a-In–Ga–Zn–O with cation ratio In:Ga:Zn = 4:1:1, O atom (neighbours In at 2.10 Å (which has 5 O), In at 2.12 Å (6 O), In at 2.16 Å (6 O), In at 2.24 Å (6 O)), defect-free, melt-quenched sample 2, broadened by 1 eV, energy scale aligned to the experimental peak of ZnO
functional: r²SCAN with half a core hole
remark: not checked against measurements; a learned potential made the glass
maximum cross-section σ_max of the 1st of 4 O K-edge absorption peaks: 0.91 Mb
σ_peak (O K-edge, 2nd of 4 peaks): 0.76 Mb
O K-edge XANES intensity at the top of peak 3 of 4 (as a cross section): 1.21 Mb
peak absorption cross section σ_peak at the oxygen K edge (4th peak out of 4): 0.39 Mb

InGaZnO4 in a low-density amorphous state at 5.53 g/cm³, O atom (neighbours Ga at 1.87 Å (which has 4 O), Zn at 1.89 Å (4 O), In at 2.06 Å (5 O); 3.23 Å from the defect) at an O vacancy (charge 0; the missing O was bonded to 1 Ga and 3 Zn; nearest metals Zn at 1.7 Å, Ga at 1.8 Å, Zn at 2.2 Å, Zn at 3.3 Å and Zn at 3.5 Å), broadened by 1 eV, energy scale aligned to the experimental peak of ZnO
functional: r²SCAN with a full core hole
remark: not checked against measurements; a learned potential made the glass
maximum cross-section σ_max of the 1st of 3 O K-edge absorption peaks: 0.87 Mb
σ_peak (O K-edge, 2nd of 3 peaks): 0.78 Mb
O K-edge XANES intensity at the top of peak 3 of 3 (as a cross section): 0.81 Mb

amorphous In-Ga-O with In:Ga = 1:5, O atom (neighbours Ga at 1.87 Å (which has 4 O), Ga at 1.89 Å (5 O), Ga at 1.99 Å (5 O)), defect-free, melt-quenched sample 5, broadened by 1 eV, energy scale aligned to the experimental peak of ZnO
functional: r²SCAN with a full core hole
remark: not checked against measurements; a learned potential made the glass
maximum cross-section σ_max of the 1st of 3 O K-edge absorption peaks: 1.37 Mb
σ_peak (O K-edge, 2nd of 3 peaks): 0.86 Mb
O K-edge XANES intensity at the top of peak 3 of 3 (as a cross section): 0.56 Mb

amorphous Ga-Zn-O with Ga:Zn = 1:1, O atom (neighbours Ga at 1.86 Å (which has 4 O), Ga at 1.89 Å (4 O), Ga at 1.89 Å (4 O)), defect-free, melt-quenched sample 6, broadened by 1 eV, energy scale aligned to the experimental peak of ZnO
functional: r²SCAN with a full core hole
remark: not checked against measurements; a learned potential made the glass
maximum cross-section σ_max of the 1st of 2 O K-edge absorption peaks: 1.19 Mb
σ_peak (O K-edge, 2nd of 2 peaks): 1.04 Mb

amorphous In-Zn oxide (In:Zn = 2:1), O atom (neighbours Zn at 1.98 Å (which has 4 O), In at 2.07 Å (6 O), In at 2.25 Å (6 O)), defect-free, quenched sample 7, 1 eV broadening, energy scale calibrated to ZnO's measured peak
functional: r²SCAN with half a core hole
remark: not checked against measurements; a learned potential made the glass
maximum cross-section σ_max of the 1st of 3 O K-edge absorption peaks: 0.95 Mb
σ_peak (O K-edge, 2nd of 3 peaks): 0.93 Mb
O K-edge XANES intensity at the top of peak 3 of 3 (as a cross section): 0.99 Mb

amorphous In-Zn-O with In:Zn = 1:3, O atom (neighbours Zn at 1.95 Å (which has 4 O), Zn at 1.97 Å (4 O), Zn at 2.01 Å (4 O), In at 2.28 Å (5 O)), defect-free, melt-quenched sample 5, broadened by 1 eV, energy scale aligned to the experimental peak of ZnO
functional: r²SCAN with half a core hole
remark: not checked against measurements; a learned potential made the glass
maximum cross-section σ_max of the 1st of 3 O K-edge absorption peaks: 1.00 Mb
σ_peak (O K-edge, 2nd of 3 peaks): 0.96 Mb
O K-edge XANES intensity at the top of peak 3 of 3 (as a cross section): 0.82 Mb

a-In–Ga–Zn–O with cation ratio In:Ga:Zn = 2:1:3, O atom (of a hydroxyl; neighbours In at 2.20 Å (which has 5 O), Zn at 2.26 Å (5 O), In at 2.40 Å (6 O); H at 1.005 Å; 1.0 Å from the defect) at interstitial H (charge +1; as a hydroxyl; nearest metals In at 2.5 Å, In at 2.6 Å, Ga at 2.6 Å, Zn at 2.7 Å and In at 2.7 Å), broadened by 1 eV, energy scale aligned to the experimental peak of ZnO
functional: r²SCAN with half a core hole
remark: not checked against measurements; a learned potential made the glass
maximum cross-section σ_max of the 1st of 2 O K-edge absorption peaks: 0.75 Mb
σ_peak (O K-edge, 2nd of 2 peaks): 1.65 Mb

a-In–Ga–Zn–O with cation ratio In:Ga:Zn = 2:1:2, O atom (neighbours Zn at 2.00 Å (which has 4 O), Zn at 2.08 Å (6 O), In at 2.11 Å (5 O), In at 2.16 Å (5 O); 2.46 Å from the defect) at an O vacancy (charge +2; the missing O was bonded to 2 In and 1 Zn; nearest metals In at 2.3 Å, Zn at 2.6 Å, Zn at 2.8 Å, In at 2.9 Å and Zn at 3.2 Å), broadened by 1 eV, energy scale aligned to the experimental peak of ZnO
functional: r²SCAN with half a core hole
remark: not checked against measurements; a learned potential made the glass
maximum cross-section σ_max of the 1st of 2 O K-edge absorption peaks: 1.09 Mb
σ_peak (O K-edge, 2nd of 2 peaks): 0.86 Mb

a-In–Ga–Zn–O with cation ratio In:Ga:Zn = 3:2:1, O atom (neighbours Ga at 1.87 Å (which has 5 O), Zn at 1.93 Å (5 O), In at 2.09 Å (5 O)), defect-free, melt-quenched sample 6, broadened by 1 eV, energy scale aligned to the experimental peak of ZnO
functional: LAK with a full core hole on r²SCAN geometries
remark: not checked against measurements; a learned potential made the glass
maximum cross-section σ_max of the 1st of 3 O K-edge absorption peaks: 0.92 Mb
σ_peak (O K-edge, 2nd of 3 peaks): 0.86 Mb
O K-edge XANES intensity at the top of peak 3 of 3 (as a cross section): 0.42 Mb

a-In–Ga–Zn–O with cation ratio In:Ga:Zn = 1:1:2, mean spectrum of 8 random O atoms, defect-free, melt-quenched sample 5, broadened by 1 eV, energy scale aligned to the experimental peak of ZnO
functional: r²SCAN with half a core hole
remark: not checked against measurements; a learned potential made the glass
oxygen K-shell absorption cross-section σ at the spectrum's only peak: 1.20 Mb

a-In–Ga–Zn–O with cation ratio In:Ga:Zn = 3:1:1, O atom (neighbours Ga at 1.82 Å (which has 4 O), In at 2.09 Å (6 O), In at 2.09 Å (5 O)), defect-free, melt-quenched sample 7, broadened by 1 eV, energy scale aligned to the experimental peak of ZnO
functional: LAK with a full core hole on r²SCAN geometries
remark: not checked against measurements; a learned potential made the glass
maximum cross-section σ_max of the 1st of 2 O K-edge absorption peaks: 1.07 Mb
σ_peak (O K-edge, 2nd of 2 peaks): 0.87 Mb

a-In–Ga–Zn–O with cation ratio In:Ga:Zn = 3:1:2, O atom (neighbours Ga at 1.94 Å (which has 4 O), In at 2.22 Å (5 O), In at 2.22 Å (5 O), In at 2.30 Å (6 O); 1.67 Å from the defect) at an O vacancy (charge +2; the missing O was bonded to 2 In, 1 Ga and 1 Zn; nearest metals In at 2.0 Å, Ga at 2.1 Å, In at 2.6 Å, Zn at 2.8 Å and Zn at 3.2 Å), broadened by 1 eV, energy scale aligned to the experimental peak of ZnO
functional: r²SCAN with a full core hole
remark: not checked against measurements; a learned potential made the glass; includes a lasting rearrangement of the glass
maximum cross-section σ_max of the 1st of 2 O K-edge absorption peaks: 1.23 Mb
σ_peak (O K-edge, 2nd of 2 peaks): 0.70 Mb

a-In–Ga–Zn–O with cation ratio In:Ga:Zn = 2:3:1, O atom (neighbours In at 2.08 Å (which has 5 O), In at 2.08 Å (6 O), Zn at 2.15 Å (5 O), In at 2.50 Å (5 O); 3.76 Å from the defect) at an O vacancy (charge 0; the missing O was bonded to 3 In and 1 Ga; nearest metals In at 1.7 Å, In at 2.3 Å, Ga at 2.5 Å, Ga at 2.8 Å and In at 2.8 Å), broadened by 1 eV, energy scale aligned to the experimental peak of ZnO
functional: r²SCAN with half a core hole
remark: not checked against measurements; a learned potential made the glass
maximum cross-section σ_max of the 1st of 3 O K-edge absorption peaks: 0.79 Mb
σ_peak (O K-edge, 2nd of 3 peaks): 0.96 Mb
O K-edge XANES intensity at the top of peak 3 of 3 (as a cross section): 0.35 Mb

amorphous Ga2O3, O atom (of a hydroxyl; neighbours Ga at 1.91 Å (which has 4 O), Ga at 2.05 Å (6 O), Ga at 2.30 Å (6 O); H at 0.976 Å; 0.98 Å from the defect) at interstitial H (charge +1; as a hydroxyl; nearest metals Ga at 2.3 Å, Ga at 2.4 Å, Ga at 2.7 Å, Ga at 2.7 Å and Ga at 3.0 Å), 1 eV broadening, energy scale calibrated to ZnO's measured peak
functional: r²SCAN with half a core hole
remark: not checked against measurements; a learned potential made the glass
maximum cross-section σ_max of the 1st of 2 O K-edge absorption peaks: 1.47 Mb
σ_peak (O K-edge, 2nd of 2 peaks): 1.57 Mb

amorphous In-Ga-O with In:Ga = 1:2, O atom (neighbours Ga at 1.80 Å (which has 4 O), Ga at 1.86 Å (5 O), In at 2.33 Å (6 O); 2.6 Å from the defect) at an O vacancy (charge 0; the missing O was bonded to 3 Ga; nearest metals Ga at 1.6 Å, Ga at 2.0 Å, Ga at 2.1 Å, In at 3.3 Å and Ga at 3.4 Å), broadened by 1 eV, energy scale aligned to the experimental peak of ZnO
functional: r²SCAN with a full core hole
remark: not checked against measurements; a learned potential made the glass; includes a lasting rearrangement of the glass
maximum cross-section σ_max of the 1st of 2 O K-edge absorption peaks: 0.88 Mb
σ_peak (O K-edge, 2nd of 2 peaks): 0.82 Mb

a-In–Ga–Zn–O with cation ratio In:Ga:Zn = 5:1:3, O atom (neighbours In at 2.07 Å (which has 5 O), In at 2.18 Å (6 O), In at 2.23 Å (5 O), In at 2.47 Å (6 O)), defect-free, melt-quenched sample 6, broadened by 1 eV, energy scale aligned to the experimental peak of ZnO
functional: LAK with a full core hole on r²SCAN geometries
remark: not checked against measurements; a learned potential made the glass
maximum cross-section σ_max of the 1st of 3 O K-edge absorption peaks: 0.87 Mb
σ_peak (O K-edge, 2nd of 3 peaks): 0.67 Mb
O K-edge XANES intensity at the top of peak 3 of 3 (as a cross section): 0.69 Mb

amorphous In-Zn-O with In:Zn = 1:1, O atom (neighbours Zn at 1.98 Å (which has 4 O), Zn at 1.99 Å (4 O), Zn at 2.04 Å (4 O), In at 2.24 Å (5 O)), defect-free, melt-quenched sample 7, broadened by 1 eV, energy scale aligned to the experimental peak of ZnO
functional: r²SCAN with a full core hole
remark: not checked against measurements; a learned potential made the glass
maximum cross-section σ_max of the 1st of 3 O K-edge absorption peaks: 1.13 Mb
σ_peak (O K-edge, 2nd of 3 peaks): 0.90 Mb
O K-edge XANES intensity at the top of peak 3 of 3 (as a cross section): 0.39 Mb